Sc3Np(BO3)4 (C2) by r²SCAN -> effective valence band density of states (300 K) 2.1e+21 per cm³, VB1–VB2 splitting in the spin channel of the VBM 0.01 eV, separation of the valence-band edges of the two spin channels 2.51 eV